Simulation summary

- Heusler ScCo2Sn, Ta(Sc) center, site fraction 1/8: PBEsol lattice constant a 6.119 Å, mean distance from the doped site to its 8 nearest neighbours 2.575 Å, change in volume per atom 0.031 %
- MgCu2SiS4 (Pmn2_1), Ge(Mg) center, site fraction 1/4: HSE06 lattice constant a 7.761 Å, lattice constant b 6.404 Å, lattice constant c 6.162 Å, mean distance from the doped site to its 4 nearest neighbours 2.584 Å, change in volume per atom 0.884 %